At the derived from the RPA on formation and cohesion (on r2SCAN's orbitals) level, Ca7Sr6H26 (C2/m, no. 12) shows a ΔE_f per H atom (RPA) of -0.77 eV.
At the derived from the RPA on formation and cohesion (on r2SCAN's orbitals) level, Ca7Ra6H26 (C2/m, no. 12) shows a ΔE_f per H atom (RPA) of -0.778 eV.
According to derived from the RPA on formation and cohesion (on r2SCAN's orbitals), Ca7Ba6H26 (C2/m, no. 12) has a ΔE_f per H atom (RPA) of -0.816 eV.
At the derived from the RPA on formation and cohesion (on r2SCAN's orbitals) level, perovskite caesium calcium hydride shows a ΔE_f per H atom (RPA) of -0.865 eV.